Task: estimate the PET-OMAD-S (machine-learned potential) result for Zr₃Al (No. 194).
Answer: formation energy -0.29 eV per atom